DFT results

At the DFT (r2SCAN) level, the (110) surface of Ti2CuAl (Pmmm) (9.2 Å thick) shows a near-Fermi-level density of states (DOS, window half-width ≈ 0.2 eV) of 1.016 states/eV per atom.
At the r2SCAN+D3(BJ)-ATM level, the (010) surface of ordered Na0.5Li0.5Ga4 (C2/m) (4.2 Å thick) (remark: doubtful) shows a near-Fermi-level density of states (DOS, window half-width ≈ 0.2 eV) of 0.163 states/eV per atom.
According to DFT-PBEsol, the (010) surface of Bi3Sb (Cm) (6.8 Å thick) has a near-Fermi-level density of states (DOS, window half-width ≈ 0.2 eV) of 0.268 states/eV per atom.
At the DFT-PBEsol level, a (11-20) slab of ordered Sc0.5In0.5N (roughly 8 Å in thickness, a {110} face of the cubic parent, outermost nitrogen substituted with antimony) shows a near-Fermi-level density of states (DOS, window half-width ≈ 0.2 eV) of 0.340 states/eV per atom.